Computed values

monoclinic ZrO2 (P21/c), Ca on Zr's site next to a vacancy of O, charge +1, spin 1/2, on the O site with 3 Zr at a mean 2.09 Å, about C1 symmetry, nucleus: Zr with 7 O at 2.03 to 2.27 Å, 2.15 Å from the atom with the most spin by HSE06 hybrid DFT (remark: this charge is never the stable one; the isotropic part is numerically unsure by about 3 MHz; the isotropic part lacks core polarization) -> principal ⁹¹Zr hyperfine value (smallest in size) 9.64 MHz, principal ⁹¹Zr hyperfine value (middle in size) 10.2 MHz, principal ⁹¹Zr hyperfine value (largest in size) 11.1 MHz
hafnium zirconate (#7), substitutional manganese on the hafnium site, polar orthorhombic phase, Hf and Zr in alternate (001) planes, charge 0, spin 3/2, about C1 symmetry, nucleus: Zr with 7 O at 2.03 to 2.31 Å, 3.38 Å from the atom with the most spin by HSE06 hybrid DFT (remark: hardly checked against measurements for such a metal; the isotropic part is numerically unsure by about 3 MHz; the isotropic part lacks core polarization) -> principal ⁹¹Zr hyperfine value (smallest in size) -2.34 MHz, principal ⁹¹Zr hyperfine value (middle in size) -2.53 MHz, principal ⁹¹Zr hyperfine value (largest in size) -3.59 MHz